Calculated properties

Within HSE06, Pt$_{2}$La$_{2}$O$_{7}$ (Fd$\bar{3}$m) is found to have an E$_{form}$ of -1.97 eV/atom. Within HSE06+D3, SrPH (R3m) is found to have a theoretical direct band gap of 2.46 eV, a ρ$_{calc}$ of 3.36 g/cm3 and an energy relative to competing phases of -52 meV per atom. Cu2ZrSe3 (C2/m) was studied in perturbation theory (r²SCAN), where its high-frequency dielectric constant used as input to AMSET equals 10.8. Within r²SCAN+U, Ba1 F7 Mg1 Sc1 (P21/c, no. 14) is found to have a cell volume per atom of 13.5 Å³ per atom. Within r2SCAN, the (01$\bar{1}$2) facet of Ti$_{3}$C$_{2}$N (P$\bar{3}$m1) is found to have a workfunction of 3.68 eV. Within r²SCAN+rVV10, the (102) facet of In$_{4}$As$_{3}$Te (I$\bar{4}$2m) is found to have a workfunction of 4.07 eV. The (20$\bar{1}$) facet of Ni$_{2}$Hf$_{2}$Si$_{3}$ (C2/m) (no spin) was studied in r2SCAN, where its workfunction equals 4.44 eV. Ga8BiAs7 (F-43m) was studied in r2SCAN, where its lattice thermal conductivity along the most conductive direction at room temperature (BTE, r2SCAN) equals 18.44 W/mK.